First-principles data

1. Co in P63/mmc, step along [-12-10] on the (10-10) surface, unreconstructed, terrace ending in a close pair of planes, one layer high, from the vicinal (40-41) surface with terraces 15.8 Å wide, lowest-energy edge termination in PBEsol, whose least coordinated atom is Co with 8 neighbours, for the Co atom with 9 neighbours within 2.92 Å: DFT (PBEsol) displacement u_⊥ from the bulk lattice site (normal to the vicinal plane, positive outwards) 0.01 angstrom, average bond length change relative to bulk -0.3 %, centroid of the occupied d-projected DOS with respect to E_F -2.06 eV, site-resolved magnetic moment 1.73 Bohr magnetons